According to r2SCAN+rVV10, the reaction N-H* + MoOCl4 → N-MoOCl3* + HCl on amorphous Si2N2O functionalized with NH2 at 1.7/nm², OH at 3.4/nm² and NH at 3.4/nm² (1.18 nm² cell) (remark: this method missed its lab check on barriers; a lower path may exist; its edge-sharing tetrahedra may be unusually reactive; one patch of a glass that a learned potential made; other bonds change too; the slab has a lower form) has an activation barrier (from the adsorbed state) of 0.92 eV and a transition-state energy (relative to the separated reactants) of -0.22 eV. At the PBE0-D3(BJ)//ωB97X-D3(BJ) level, the gas-phase dissociative electron attachment e⁻ + Hf(OMe)4(NHMe2) → Hf(OMe)3(NHMe2) + OCH3⁻ (remark: not checked against measurements) shows a thermochemical threshold energy at 0 K of 3.52 eV. At the optB88-vdW//r2SCAN+rVV10 level, an inhibitor layer of isopropanol (bound by iPrOH + OH* → C3H7O* + H2O) on methylated a-SiO2 slab modeling SiOCH, bearing 2.8 Si-CH3 groups and 1.4 OH groups per nm² (1.45 nm² cell) (remark: r2SCAN+rVV10 missed its lab check on layers' densities and losses; another form might fill its gaps; one patch of a glass that a learned potential made; the slab may have a lower form; this layer may not form) shows a reaction energy per added molecule (from 0 to 0.7 per nm²) of -0.39 eV and a reaction energy per added molecule (from 0.7 to 1.4 per nm²) of 0.86 eV. At the HSE06 ΔSCF on r2SCAN geometries level, an In atom (with a share of the trapped electrons; neighbours O at 2.20, 2.24 and 2.30 Å; nearest metal In at 2.89 Å; 1.87 Å from the defect) at an O vacancy (charge 0; the missing O was bonded to 4 In; nearest metals In at 1.9 Å, In at 2.1 Å, In at 2.3 Å, In at 3.0 Å and Ga at 3.2 Å) in amorphous In-Ga oxide (In:Ga = 3:1) (remark: not checked against measurements; a learned potential made the glass; it may ionize in a larger cell) shows a core-level In 3d binding-energy shift (relative to its element's mean in the defect-free film) of -0.61 eV. At the r2SCAN meta-GGA level, the fcc Rh(111)/rocksalt TiC(001)/fcc Rh(111) heterostructure with a TiC thickness of 4 atomic planes (listed from the bottom up, matched at 15:10:15 surface cells, strained by up to 1.4%, each crystal's close-packed rows turned from the last one's by 4° then 4°, the two leads twinned) (remark: this method missed its lab check; an idealized interface; it has moments that may be an artifact) shows a work of adhesion (between the TiC and the upper Rh) of 2.92 J/m². At the HSE06 ΔSCF on r2SCAN+rVV10 geometries level, a Si atom (in Cl2Si; bonded to 2 Cl, and to 2 Si of the surface) of reacted SiCl2 (inserted into a surface Si-Si bond) on Si(100)-(2×1), with one H on each dimer atom (coverage 0.85 per nm²) (remark: its lab check passed, but had no case like this; other products may be lower) shows a core-level Si 2p3/2 binding energy (from the vacuum level of the adsorbate-free surface, calibrated to one measured line) of 105.80 eV and a core-level Si 2p3/2 binding-energy shift (relative to the substrate's own line) of 1.89 eV. According to r2SCAN meta-GGA, an Ag atom dissolved interstitially in amorphous WSi2 (relaxed from the largest voids, mean over sites) (remark: this method missed its lab check; a learned potential made the glass; other atoms move most in some hops; single hops understate the barrier to diffusion) has a barrier of the easiest single hop of 1.43 eV and a solution energy at the easiest hop's saddle (against bulk Ag) of 2.28 eV. At the PBEsol ΔSCF on r2SCAN+rVV10 geometries level, a C atom (bonded to H and 2 C, and to Si of the surface) of intact adsorbed acetylacetone (enol) on uncovered (111) face of CoSi2 with a terminal silicon–cobalt–silicon trilayer (coverage 0.91 per nm²) (remark: its lab check passed, but had no case like this) shows a core-level C 1s binding energy (from the Fermi level, calibrated to one measured line) of 284.56 eV. According to r2SCAN meta-GGA, an In atom (bonded to 5 O; to 6 O without the defect; 3.65 Å from the defect) at interstitial H (charge +1; as a hydroxyl; nearest metals Ga at 2.3 Å, Ga at 2.5 Å, Zn at 2.7 Å, Ga at 3.3 Å and In at 3.3 Å) in non-crystalline In–Ga–Zn oxide with [In]:[Ga]:[Zn] = 2:1:2 (remark: such values missed their lab check, which had only other elements; a learned potential made the glass; includes a lasting rearrangement of the glass) has a quadrupole coupling C_Q of ¹¹⁵In of -179 MHz and a field-gradient asymmetry η of 0.60. At the CCSD(T)//PBE0-D3(BJ) level, the gas-phase reaction SiH(NMe2)3 → SiH(NMe2)2 + NMe2 (remark: not checked against measurements) shows a bond dissociation enthalpy at 298 K of 408.0 kJ/mol. At the ωB97M-V//ωB97X-D3(BJ) level, the gas-phase dissociative electron attachment e⁻ + TeH(NCO) → TeH⁻ + NCO (remark: not checked against measurements) shows a thermochemical threshold energy at 0 K of 0.39 eV. According to r2SCAN+rVV10, polar o-HfO2 with 6.25% of the cations replaced by Al and 1.56% of the O sites left vacant as compensation ((001) film at -1% biaxial strain, one quasi-random Hf30Al2O63 cell, lowest unconstrained path found for polarization reversal in 32 formula units) has a volume per cation site (at the transition state) of 32.41 Å³ and a calculated band gap (at the transition state) of 4.32 eV. At the r2SCAN+rVV10 level, wurtzite AlN with In on 33.3% of the cation sites ((0001) film at -3% biaxial strain, one quasi-random Al32In16N48 cell) (remark: not checked against measurements) shows a static permittivity perpendicular to c (at fixed strain) of 8.61 and a static permittivity along c (at fixed strain) of 9.90. According to optB88-vdW//rev-vdW-DF2, the reaction Ni(CH2CHCH2)(Cp)* + H* → Ni(CH2CHCH2)* + CpH* on Ni/Si-terminated NiSi(111) (remark: the same calculation in rev-vdW-DF2 missed its lab check; the path may rise further; the barrier may be far too high, as the path may not begin at the reactant's lowest pose; only an estimate, as no saddle converged) has an activation barrier from the separately adsorbed reactants of 1.73 eV. At the DFT (PBEsol) level, a rutile TiO2 supercell (8 formula units) containing 2 interstitial Li plus 2 Y substituting for Ti (lowest arrangement found, stress-free, space group Ima2) (remark: not checked against measurements) shows a lowest zone-center optical phonon (26-atom cell, no LO-TO splitting) of 52 cm-1 and a highest zone-center optical phonon (26-atom cell, no LO-TO splitting) of 819 cm-1. At the r2SCAN meta-GGA level, an O atom (bonded to 1 In and 3 Zn; 3.56 Å from the defect) at interstitial H (charge -1; as a hydroxyl; nearest metals Zn at 2.3 Å, Ga at 2.3 Å, Zn at 2.6 Å, Zn at 2.7 Å and In at 2.7 Å) in non-crystalline In–Ga–Zn oxide with [In]:[Ga]:[Zn] = 4:2:3 (remark: such values missed their lab check; a learned potential made the glass; metals trap two of the electrons, and in HSE06 such forms are almost never as stable as charge +1) shows a quadrupole coupling C_Q of ¹⁷O of -1.14 MHz and a field-gradient asymmetry η of 0.83. At the DFT (PBEsol) level, Ag3 adsorbed on clean wurtzite ZnO(10-10) (unreacted with the surface) (remark: the same calculation in r2SCAN+rVV10 missed its lab check) shows an energy of the heaped or upright form less the flat-lying form of 0.26 eV. At the B2GP-PLYP-D3(BJ)//ωB97X-D3(BJ) level, the gas-phase dissociative ionization e⁻ + SbCl2Br → SbCl2⁺ + Br + 2 e⁻ (remark: not checked against measurements) shows a thermochemical threshold energy at 0 K of 11.07 eV. According to HSE06 on r2SCAN geometries, a Zn atom (bonded to 4 O; 1.99 Å from the defect) at an O vacancy (charge 0; the missing O was bonded to 1 In, 1 Ga and 2 Zn; nearest metals Ga at 1.7 Å, In at 1.9 Å, Zn at 2.0 Å, Zn at 2.6 Å and Ga at 2.8 Å) in non-crystalline In–Ga–Zn oxide with [In]:[Ga]:[Zn] = 2:1:3 (remark: such values missed their lab check; a learned potential made the glass; it may ionize in a larger cell) has a quadrupole coupling C_Q of ⁶⁷Zn of 28.3 MHz. At the B3LYP-D4/C-PCM level, the fifth transition state in the aqueous cleavage of the Si-N bond of SiF3-NHSiH3 (a cluster model of silicon nitride) by water (helped by H2SO4) (3 further explicit waters, etchant at 1 mol/L, its parts already together, associative path; at this point: Si-O breaks and H transfer) shows a Si-N distance (bond to the leaving group) of 1.929 Å and a magnitude of the imaginary frequency of 57 cm-1. At the HSE06 on r2SCAN geometries level, LiNbO3 (R3c, rhombohedral) (LiNbO3-type structure, in tension along [0001], other stresses relaxed) (remark: the same calculation in r2SCAN missed its lab check; in r2SCAN an instability sets in before the peak) shows an ideal tensile strength (estimated at r2SCAN's peak strain) of 25.0 GPa. At the r2SCAN+rVV10 level, Ir(111)-supported Co4 cluster (lowest form found, unreacted with the surface) (remark: this method missed its lab check; the reference is hcp Co, though this method puts fcc lower) shows an energy per atom relative to the bulk metal of 0.56 eV. At the B2GP-PLYP-D3(BJ)//ωB97X-D3(BJ) level, gaseous CF2=C=CF2 (name: tetrafluoroallene) (remark: not checked against measurements) shows an anion vertical detachment energy of 1.80 eV. At the r2SCAN+rVV10 level, Hf(NEtMe)4 adsorbed on Ru(0001), with a full layer of H in fcc hollows (coverage 0.63 per nm², intact) (remark: at best metastable, as a reacted form is lower in r2SCAN+rVV10) shows a net Bader charge on the adsorbate of 0.14 e and a work function change on adsorption of -0.69 eV.